First-principles data

| Compound | Symmetry | System | Method | Density of states within about 0.2 eV of the Fermi level [states/eV per atom] |
|---|---|---|---|---|
| HfPt2Se6 | P-3m1 | uniaxial strain ∥ [1-100]: +1%, transverse dimensions constant | DFT-LDA | 0.145 |
| Sc2Hf3C4N | R3m | - | PW91 | 0.266 |